hexagonal C2PSnZr4 in P-6m2 by r2SCAN → reflectance at 450 nm 43 %, reflectance at 550 nm 52 %, reflectance at 633 nm 56 %, reflectance at 650 nm 57 %